With r2SCAN+rVV10, we obtain for a wurtzite ZnO (10-10) slab model (space group P63mc, 5 cation layers, no substrate) (pristine surface) (remark: not checked against measurements) a surface stress along the 3.23 Å cell edge (tensile positive) of -1.55 N/m, a surface stress perpendicular to the 3.23 Å cell edge (tensile positive) of -1.23 N/m and an abs. shear surface stress (along the 3.23 Å cell axis) of 0.00 N/m.